{"formula": "Se11S", "sg": "P2, monoclinic", "case": "temperature: 600, bands: hse06, carriers: holes, doping: 19", "xc": "phonons at Γ and the response to a field (r²SCAN+rVV10)", "εs (AMSET input)": 11.1, "effective polar optical phonon energy ħω_po [meV]": 17}
{"formula": "IrSbS3", "sg": "Pnma, orthorhombic", "case": "temperature: 600, bands: hse06, carriers: electrons, doping: 19", "xc": "phonons at Γ and the response to a field (r²SCAN)", "εs (AMSET input)": 23.9, "effective polar optical phonon energy ħω_po [meV]": 16}
{"formula": "MgGe3Te4", "sg": "Cm, monoclinic", "case": "temperature: 600, bands: hse06, carriers: holes, doping: 19", "xc": "phonons at Γ and the response to a field (r²SCAN+rVV10)", "εs (AMSET input)": 82.0, "effective polar optical phonon energy ħω_po [meV]": 20}
{"formula": "In2Al2GeTe4", "sg": "C2, monoclinic", "case": "temperature: 600, carriers: electrons, doping: 19", "xc": "phonons at Γ and the response to a field (r²SCAN+rVV10)", "εs (AMSET input)": 11.8, "effective polar optical phonon energy ħω_po [meV]": 22}
{"formula": "ordered Bi2Se1.5S1.5", "sg": "Pmc21, orthorhombic", "xc": "phonons at Γ and the response to a field (r²SCAN+rVV10)", "εs (AMSET input)": 72.7, "effective polar optical phonon energy ħω_po [meV]": 21}
{"formula": "Bi2TeS2", "sg": "R3m, rhombohedral", "xc": "phonons at Γ and the response to a field (r²SCAN+rVV10)", "εs (AMSET input)": 62.3, "effective polar optical phonon energy ħω_po [meV]": 26}
{"formula": "ScSiTe3", "sg": "R-3, rhombohedral", "case": "temperature: 900, bands: hse06, carriers: electrons, doping: 19", "xc": "phonons at Γ and the response to a field (r²SCAN+rVV10)", "εs (AMSET input)": 12.8, "effective polar optical phonon energy ħω_po [meV]": 30}
{"formula": "Se3S", "sg": "P3121", "case": "temperature: 600, bands: hse06, carriers: holes, doping: 19", "xc": "phonons at Γ and the response to a field (r²SCAN)", "εs (AMSET input)": 7.2, "effective polar optical phonon energy ħω_po [meV]": 15}
{"formula": "InWO4", "sg": "C2/m, monoclinic", "case": "temperature: 600, bands: hse06, carriers: holes, doping: 19", "xc": "phonons at Γ and the response to a field (r²SCAN+U)", "εs (AMSET input)": 20.4, "effective polar optical phonon energy ħω_po [meV]": 64}
{"formula": "GeSb2Te", "sg": "R3m, rhombohedral", "case": "temperature: 600, bands: hse06, carriers: electrons, doping: 19", "xc": "phonons at Γ and the response to a field (r²SCAN)", "εs (AMSET input)": 28.4, "effective polar optical phonon energy ħω_po [meV]": 16}
{"formula": "GaPSe4", "sg": "P-42c, tetragonal", "xc": "phonons at Γ and the response to a field (r²SCAN+rVV10)", "εs (AMSET input)": 7.6, "effective polar optical phonon energy ħω_po [meV]": 26}
{"formula": "pyrite-type MgTe2", "sg": "Pa-3, cubic", "case": "temperature: 600, bands: hse06, carriers: holes, doping: 19", "xc": "phonons at Γ and the response to a field (r²SCAN+rVV10)", "εs (AMSET input)": 12.5, "effective polar optical phonon energy ħω_po [meV]": 31}